Within r²SCAN, La4Nd4O7S4 in No. 8 is found to have a volume of 20 Å³ per atom.